DFT-PBEsol predicts that the chromium iridium silicide CrIr3Si4 [R3, no. 146] has a N(E) within ~0.4 eV of EF of 0.568 states/eV per atom, a near-EF spin polarization of 4.81 % and a maximum local spin moment of 0.422 Bohr magnetons.
DFT-PBE predicts that the (11-20) face of dimolybdenum nitride [R-3m, no. 166] (slab thickness = 5.8 Å) has a N(E) within ~0.2 eV of EF of 0.741 states/eV per atom.
PBE+D3(BJ) gives a neutral Te monovacancy (V(Te)) (next to 2 Ti and 1 Zr) in zirconium titanium tin telluride ZrTi2SnTe8 [P2/m, no. 10] (24-atom cell, chemical potentials of the pure elements) a defect formation energy of 1.90 eV.
DFT-PBE predicts that the yttrium lutetium scandium oxide Y2LuScO6 [R3, no. 146] has an effective mass of electrons of 0.66 m_e.